Calculated properties

formula & space group & case & method & remark & result & observed \\
\hline
rubidium silver niobium sulfide (Rb2AgNbS4) & Fddd, no. 70 & (010) slab, 6.8-Å-thick slab & DFT-PBEsol & - & calculated minimum direct band gap 2.157 eV & - \\
Co3Ga3Ge & R-3m & - & PBEsol+DMFT & - & maximum PM-phase persistent d-shell moment 0.270 μ_B; largest instantaneous d-shell magnetic moment 1.367 μ_B & - \\
L21 MnCu2Al & - & substitutional Si impurity at the Al site (SiAl), Si doping level: 25% & DFT-HSE06 & doubtful: the k-mesh, or the interpolation on it, may be too coarse & N(E) within ~0.4 eV of EF 0.267 states/eV per atom; spin polarization around the Fermi energy -5.69 % & - \\
L12 FePd3 & - & substitutional Ru impurity at the Fe site (RuFe), 1 in every 8 substituted & DFT-r2SCAN & doubtful: it includes the strain energy of another functional's geometry & energy of substitution 1.0 eV & - \\
Ga6AlInAs6Sb2 & Pm, no. 6 & - & DFT-HSE06 & - & optical absorption threshold at 10 per micron 2.354 eV; reflectance (589 nm) 34.84 %; n(589 nm) 3.860; 589 nm extinction coefficient 0.273; n(193 nm) 1.505; 193 nm extinction coefficient 2.812 & - \\
Sn5Ge5Si6 & P3m1, no. 156 & neutral Si-site vacancy (VSi) (site 3 of 6), 48-site supercell & DFT-r2SCAN & - & mean outward NN displacement Δr around the defect -0.468 Å; maximum host-atom displacement Δr_max 2.089 Å & - \\
potassium tantalate & C2/m, no. 12 & neutral Li interstitial (Li_i), 30-site supercell & GW (G0W0 from r2SCAN) & - & calculated widest DOS gap near the Fermi level EF 4.390 eV; calculated HOMO-LUMO gap 1.824 eV & undoped KTaO3 (perovskite): band gap 3.5 eV (indirect) \\
cadmium stannate(010) surface & C2/m, no. 12 & 8.2-Å-thick slab & DFT-r2SCAN & - & surface energy γ 1.1 J/m^2 & - \\